We ran r2SCAN meta-GGA on Mg2GaSbN4 in Pc and found that its hydrostatic piezoelectric coefficient is 0.8 pC/N, its largest piezoelectric shear coefficient is 9.5 pC/N and its largest coupling of a shear thickness vibration is 8.1 %.
When α-La(IO3)3 is calculated with r2SCAN meta-GGA, the hydrostatic piezoelectric coefficient is 8.65 pC/N, the largest piezoelectric shear coefficient is 17.7 pC/N and the largest coupling of a shear thickness vibration is 5.4 %.
We ran r2SCAN meta-GGA on zinc-blende beryllium sulfide in F-43m and found that its hydrostatic piezoelectric coefficient is 0.0 pC/N, its largest piezoelectric shear coefficient is 2.7 pC/N, its largest coupling of a shear thickness vibration is 1.0 % and its sensing figure of a clamped film is 3.8 GV/m.
When chalcopyrite Ga0.5Al0.5As is calculated with r2SCAN+rVV10, the hydrostatic piezoelectric coefficient is 0.0 pC/N, the largest piezoelectric shear coefficient is 2.1 pC/N and the largest coupling of a shear thickness vibration is 0.2 %.
When In2AlN3 in P63mc is calculated with r2SCAN meta-GGA, the hydrostatic piezoelectric coefficient is 0.8 pC/N, the least principal strain coefficient in a field along the polar axis is -2.9 pC/N, the largest piezoelectric shear coefficient is 7.8 pC/N and the largest coupling of a shear thickness vibration is 4.8 %.
When Li2ZrWO6 in R3 is calculated with r2SCAN meta-GGA, the hydrostatic piezoelectric coefficient is 3.9 pC/N, the least principal strain coefficient in a field along the polar axis is -0.6 pC/N, the largest piezoelectric shear coefficient is 34.5 pC/N and the largest coupling of a shear thickness vibration is 23.3 %.
We ran r2SCAN meta-GGA on BaSb2B2O7 in R32 and found that its hydrostatic piezoelectric coefficient is 0.0 pC/N, its largest piezoelectric shear coefficient is 11.8 pC/N, its largest coupling of a shear thickness vibration is 0.7 % and its sensing figure of a clamped film is 2.5 GV/m.
When brownmillerite Sr2In2O5 in Ima2 is calculated with r2SCAN meta-GGA, the hydrostatic piezoelectric coefficient is 0.1 pC/N, the least principal strain coefficient in a field along the polar axis is -8.03 pC/N, the largest piezoelectric shear coefficient is 15.1 pC/N and the largest coupling of a shear thickness vibration is 7.6 %.
We ran r2SCAN meta-GGA on BaSrLuBiO6 in Pc and found that its hydrostatic piezoelectric coefficient is 0.5 pC/N, its largest piezoelectric shear coefficient is 4.2 pC/N, its largest coupling of a shear thickness vibration is 0.6 % and its sensing figure of a clamped film is 2.2 GV/m.
When Li2CaGeO4 in I-42m is calculated with r2SCAN meta-GGA, the hydrostatic piezoelectric coefficient is 0.0 pC/N, the largest piezoelectric shear coefficient is 39.9 pC/N and the largest coupling of a shear thickness vibration is 22.2 %.
We ran r2SCAN meta-GGA on ZnInAlS4 in I-4 and found that its hydrostatic piezoelectric coefficient is 0.0 pC/N, its largest piezoelectric shear coefficient is 8.6 pC/N and its largest coupling of a shear thickness vibration is 2.4 %.
We ran r2SCAN meta-GGA on AlSiCN in Pmn21 and found that its hydrostatic piezoelectric coefficient is 0.193 pC/N, its least principal strain coefficient in a field along the polar axis is -1.2 pC/N, its largest piezoelectric shear coefficient is 2.9 pC/N and its largest coupling of a shear thickness vibration is 1.7 %.
We ran r2SCAN meta-GGA on BaZnGeSe4 in Ama2 and found that its hydrostatic piezoelectric coefficient is 2.8 pC/N, its least principal strain coefficient in a field along the polar axis is 0.1 pC/N, its largest piezoelectric shear coefficient is 7.7 pC/N and its largest coupling of a shear thickness vibration is 0.9 %.
When Bi24Nb2O41 in P222 is calculated with r2SCAN meta-GGA, the hydrostatic piezoelectric coefficient is 0.0 pC/N, the largest piezoelectric shear coefficient is 60.8 pC/N and the largest coupling of a shear thickness vibration is 3.7 %.
We ran r2SCAN meta-GGA on Ga2Te3 in Cc and found that its hydrostatic piezoelectric coefficient is 2.0 pC/N, its largest piezoelectric shear coefficient is 7.1 pC/N and its largest coupling of a shear thickness vibration is 0.5 %.
We ran r2SCAN meta-GGA on Al2GeS in I-42d and found that its hydrostatic piezoelectric coefficient is 0.0 pC/N, its largest piezoelectric shear coefficient is 4.4 pC/N and its largest coupling of a shear thickness vibration is 0.9 %.
We ran r2SCAN+rVV10 on ordered Mg0.5Cd0.5Te in P-4m2 and found that its hydrostatic piezoelectric coefficient is 0.0 pC/N, its largest piezoelectric shear coefficient is 7.1 pC/N and its largest coupling of a shear thickness vibration is 1.1 %.
We ran r2SCAN+rVV10 on BeTe in F-43m and found that its hydrostatic piezoelectric coefficient is 0.0 pC/N, its largest piezoelectric shear coefficient is 4.2 pC/N and its largest coupling of a shear thickness vibration is 1.3 %.
We ran r2SCAN meta-GGA on ordered Mg0.25Zn0.75O in Cm and found that its hydrostatic piezoelectric coefficient is 0.8 pC/N, its largest piezoelectric shear coefficient is 17.8 pC/N and its largest coupling of a shear thickness vibration is 17.3 %.